Computed values

## (110)-oriented Li₂AgCd surface in F4̄3m, #216, d_slab = 11.4 Å
PBEsol results
remark: doubtful
density of states within about 0.2 eV of the Fermi level: 0.396 states/eV per atom

## (001)-oriented MoSi2-type Au₂Al surface, d_slab = 13.1 Å
vdW-DF-cx results
density of states within about 0.2 eV of the Fermi level: 0.274 states/eV per atom

## (112̄0)-oriented IrCu surface in R3̄m, #166, d_slab = 6.7 Å
PBEsol results
density of states within about 0.2 eV of the Fermi level: 1.371 states/eV per atom

## Ag2GaSn in P-6m2, (11-20) surface, 9.7 Å film
PBEsol results
remark: doubtful
density of states within about 0.2 eV of the Fermi level: 0.357 states/eV per atom

## (100)-oriented Pd₄S surface in P4̄2₁c, #114, d_slab = 10.4 Å
PBE results
density of states within about 0.2 eV of the Fermi level: 0.870 states/eV per atom

## RuCoAl2 in P4/mmm, (110) surface, 4.1 Å film
LDA results
density of states within about 0.2 eV of the Fermi level: 1.411 states/eV per atom
spin polarisation near the Fermi level: -40.39 %
largest spin moment on one atom: 0.755 μB

## AuGa, thin (001)-oriented layer, thickness ~13 Å, Sn replacing the outermost Ga atoms
LDA results
density of states within about 0.2 eV of the Fermi level: 0.420 states/eV per atom

## (101̄0)-oriented NiCoS₂ surface in P3̄m1, #164, d_slab = 8.7 Å
LDA results
density of states within about 0.2 eV of the Fermi level: 0.906 states/eV per atom

## (111)-oriented Tl₂WCl₆ surface in Fm3̄m, #225, d_slab = 17.4 Å
PBE results
density of states within about 0.2 eV of the Fermi level: 1.250 states/eV per atom

## CeNi2SiGe in I4mm
PBE results
remark: doubtful
density of states within about 0.2 eV of the Fermi level: 1.365 states/eV per atom

## NbMo2 in P-3m1, (0001) surface, 14.0 Å film
PW91 results
density of states within about 0.2 eV of the Fermi level: 0.819 states/eV per atom

## (001)-oriented Fe surface in Fm3̄m, #225, d_slab = 3.4 Å
PBEsol results
remark: doubtful
density of states within about 0.2 eV of the Fermi level: 2.555 states/eV per atom

## MnCu in R-3m, (10-10) surface, 5.6 Å film
rev-vdW-DF2 results
remark: doubtful
density of states within about 0.2 eV of the Fermi level: 1.317 states/eV per atom

## (100)-oriented MoP₂ surface in C2/m, #12, d_slab = 7.4 Å
PBEsol results
density of states within about 0.2 eV of the Fermi level: 0.432 states/eV per atom

## Co in Fm-3m, (001) surface, 8.7 Å film
LDA results
density of states within about 0.2 eV of the Fermi level: 1.272 states/eV per atom
spin polarisation near the Fermi level: -70.41 %
largest spin moment on one atom: 1.781 μB

## fcc In
PBE results
density of states within about 0.2 eV of the Fermi level: 0.472 states/eV per atom
mean Fermi velocity: 13.97 10⁵ m/s

## (112̄0)-oriented NbZrN₂ surface in P6̄m2, #187, d_slab = 7.6 Å
r2SCAN results
density of states within about 0.2 eV of the Fermi level: 0.560 states/eV per atom

## ThSbTe in P4/nmm, (100) surface, 6.6 Å film
r2SCAN+SOC results
density of states within about 0.2 eV of the Fermi level: 0.442 states/eV per atom

## (112̄0)-oriented HfGa surface in P6̄m2, #187, d_slab = 10.9 Å
PBEsol results
density of states within about 0.2 eV of the Fermi level: 0.811 states/eV per atom

## NbMo in P2/m, #10
WC results
density of states within about 0.2 eV of the Fermi level: 0.611 states/eV per atom

## (112̄0)-oriented Ti₂NCl surface in P6̄m2, #187, d_slab = 9.0 Å
PBE results
density of states within about 0.2 eV of the Fermi level: 0.728 states/eV per atom

## (100)-oriented ordered Ba₀.₅Sr₀.₅Si₂ surface in I4̄m2, #119, d_slab = 6.7 Å
PBEsol results
density of states within about 0.2 eV of the Fermi level: 0.452 states/eV per atom

## TiSnS₂Se₂ in C2/m, #12, freestanding sheet, 2L
PBE+D3(BJ) results
density of states within about 0.2 eV of the Fermi level: 0.237 states/eV per atom

## GaBi in P4/nmm, (001) surface, 4.7 Å film
LDA results
remark: doubtful
density of states within about 0.2 eV of the Fermi level: 0.378 states/eV per atom

## (001)-oriented CoB surface in Pnma, #62, d_slab = 7.8 Å
PBE results
density of states within about 0.2 eV of the Fermi level: 0.725 states/eV per atom

## (001)-oriented rock-salt InN surface in Fm3̄m, #225, d_slab = 9.3 Å
PBEsol results
remark: doubtful
density of states within about 0.2 eV of the Fermi level: 0.063 states/eV per atom

## (112̄0)-oriented ZrWC₂ surface in P6̄m2, #187, d_slab = 6.2 Å
r2SCAN results
density of states within about 0.2 eV of the Fermi level: 0.497 states/eV per atom

## TiGeSi in Fdd2, #43
r2SCAN results
density of states within about 0.2 eV of the Fermi level: 0.342 states/eV per atom

## TiAl₃, thin (100)-oriented layer, thickness ~10 Å, Co replacing the outermost Al atoms
PBE results
density of states within about 0.2 eV of the Fermi level: 0.952 states/eV per atom
spin polarisation near the Fermi level: -3.83 %
largest spin moment on one atom: 0.352 μB

## TiCu, thin (001)-oriented layer, film thickness ~12 Å
PW91 results
density of states within about 0.2 eV of the Fermi level: 1.150 states/eV per atom

## (001)-oriented Mo surface in Im3̄m, #229, d_slab = 7.8 Å
PBEsol results
density of states within about 0.2 eV of the Fermi level: 1.382 states/eV per atom

## MnCo2Pd in P4mm, (110) surface, 7.8 Å film
PBE results
density of states within about 0.2 eV of the Fermi level: 0.885 states/eV per atom
spin polarisation near the Fermi level: -52.54 %
largest spin moment on one atom: 3.957 μB